Simulation summary

HSE06 hybrid DFT gives Ca₃Pd₂Sn₃ in No. 2 a density of states within about 0.4 eV of the Fermi level of 0.324 states/eV per atom.

r2SCAN+SOC gives FeRhS₄ in No. 14 a density of states within about 0.4 eV of the Fermi level of 0.634 states/eV per atom.

DFT (PBEsol) gives a neutral Al vacancy defect (Vac_Al) in Ta₃Ru₂Al in No. 123 (24 atoms/cell) a density of states within about 0.4 eV of the Fermi level of 0.752 states/eV per atom.

DFT (PBEsol) predicts that a neutral P vacancy defect (Vac_P) (next to 1 Nb and 5 Ta) in Ta₄NbWP₆ in No. 44 (36 atoms/cell) has a density of states within about 0.4 eV of the Fermi level of 0.352 states/eV per atom.

r2SCAN+D3(BJ)-ATM+SOC predicts that a substitutional Hf impurity at the Ti site (Hf_Ti) (site 1 of 2) in Ti₄SnC₂Se in No. 187 (substitution level 1/16) has a density of states within about 0.4 eV of the Fermi level of 0.416 states/eV per atom.

DFT (PBEsol) gives neutral antisite Ga on the Cu sublattice (Ga_Cu) in BaCu₂GaSe₄ in No. 121 (32 atoms/cell) a density of states within about 0.4 eV of the Fermi level of 0.247 states/eV per atom.

r2SCAN meta-GGA gives a substitutional Hf impurity at the Zr site (Hf_Zr) (site 3 of 3) in ZrNbCN in No. 156 (substitution level 1/12) a density of states within about 0.4 eV of the Fermi level of 0.259 states/eV per atom.

DFT (PBEsol) predicts that Sr₂AgGe₂ in No. 12 has a density of states within about 0.4 eV of the Fermi level of 0.400 states/eV per atom.